r²SCAN+U predicts that KAgNpBr6 (P-31c) has a band centre from the valence band top (filled shells, Np 5f) of -1.63 eV, an electrons per atom (filled shells, Br 4p) of 5.4 and a band centre from the valence band top (filled shells, Br 4p) of -1.97 eV. r²SCAN+rVV10 predicts that PbSCl (C2/m, monoclinic) has a band centre from the valence band top (filled shells, Cl 3p) of -3.38 eV.